Si as a dilute alloying solute in MgTi3C2N2 [R-3m] was studied in r2SCAN, where its heat of solution of silicon on the carbon sublattice equals 3.78 eV, its C-site substitutional solution enthalpy of Si at solute saturation equals 4.96 eV and its volume change per Si atom substituting for C equals 11.1 Å³.